Calculated properties

| Compound | Space group | Functional | Mean atomic volume [Å3/atom] |
|---|---|---|---|
| Sc4Rh8Zn2InGa | I4/mmm | GGA-PBEsol | 15.0 |